formula & space group & case & theory & remark & result \\
\hline
Sc4Co3Au & P4/mmm & - & r2SCAN with spin–orbit coupling & - & anisotropy constant K -0.061 MJ/m³; MCA energy -0.017 meV per magnetic atom \\
I4/mmm CaO2(001) on Pmc21 AlGaN2(010) [wurtzite (10-10)] & - & - & r2SCAN+rVV10 with HSE06 band edges & this method missed its lab check & conduction band offset ΔE_c (positive if lower in AlGaN2) 0.59 eV \\
Ca3PtSn3Bi2 & P-62m, no. 189 & - & r2SCAN+rVV10 & - & principal component of the electric field gradient at the platinum site -2.93 ×10²¹ V/m²; electric field gradient asymmetry η at the platinum nucleus 0.00 \\
ThOsSi3 & I4mm, no. 107 & - & r²SCAN & - & modulus of the osmium nuclear quadrupole coupling e²Qq/h 295 MHz; highest Os NQR frequency 148 MHz \\
Fe5Si & Cmmm, no. 65 & - & r2SCAN with spin–orbit coupling & - & m_orb(Si) for M ∥ a -0.002 μ_B; Si orbital magnetic moment (spin quantization axis along c) -0.002 μ_B \\
K6FeF12 & R-3, no. 148 & - & r2SCAN+U & - & calculated band gap 0.66 eV \\
V2Ni8Pt & C2/m, no. 12 & - & r2SCAN with spin–orbit coupling & - & anisotropy constant K 0.64 MJ/m³; MCA energy 0.082 meV per magnetic atom; μ₀H_K 6.9 T; κ (magnetic hardness) 3.83; BH_max limit 11 kJ/m³ \\
CsC2N5 & C2/c, no. 15 & mobile holes (h⁺) & HSE06 with spin–orbit coupling & The holes are so heavy that they may hop rather than move in bands, which the calculation assumes & maximum PF/τ at 300 K 9.9 ×10¹⁰ W/(m K² s); maximum PF/τ at 600 K 12 ×10¹⁰ W/(m K² s); maximum PF/τ at 900 K 11 ×10¹⁰ W/(m K² s) \\